Simulation summary

Q: What does r2SCAN+rVV10 give for a freestanding (101)-oriented tetragonal HfO$_{2}$ (P42/nmc) thin film with a thickness of 6 cation layers (indexed on a 3.6 × 3.6 × 5.2 Å cell, with 2 H2O taken up on each face, doped with 1 Si for Hf per 45 Å² cell, dopants in the outermost cation layer at the face with the lower vacuum level before doping) (remark: not checked against measurements; includes the doped film's leaving its phase; sensitive to the arrangement of H)?
A: The change in vacuum level difference upon doping (initially higher-E$_{vac}$ face minus initially lower-E$_{vac}$ face) is 1.65 eV.

Q: What does LDA on r2SCAN+rVV10 geometries give for a free-standing Hf$_{0.5}$Zr$_{0.5}$O$_{2}$ slab (parent phase: polar orthorhombic Pca21, orientation: (111), cation layers: 6) (polar axis c, Hf and Zr in alternate planes, with 1 × (OH⁻ added on the positive face and H⁺ added on the negative face), doped with 1 La for Hf and 1 interstitial H per 45 Å² cell, dopants in the outermost cation layer at the polarization's negative face) (remark: not checked against measurements; sensitive to the arrangement of H)?
A: The change in E$_{vac}$(positive polar face) − E$_{vac}$(negative polar face) due to doping is 0.98 eV.

Task: estimate the r2SCAN on r2SCAN+rVV10 geometries result for a free-standing HfO$_{2}$ slab (parent phase: polar orthorhombic Pca21, orientation: (111), cation layers: 6) (polar direction c, 1×2 lateral cell, positive face capped with 2 OH⁻ and negative face with 2 H⁺, 2 Al atoms on the Hf sublattice and 1 vacant O site per 90 Å² cell, dopants confined to the outermost cation layer of the negative-polarity face) (remark: not checked against measurements; includes a lasting rearrangement of the host; sensitive to the arrangement of H).
Answer: change in E$_{vac}$(positive polar face) − E$_{vac}$(negative polar face) due to doping -0.10 eV